Task: estimate the HSE06 at r²SCAN's lattice result for the Gaᵢ-P_N associate in α-GaN (C1-symmetric defect with net charge +1).
Answer: average distance between the defect P atom and 5 neighboring Ga atoms 2.283 Å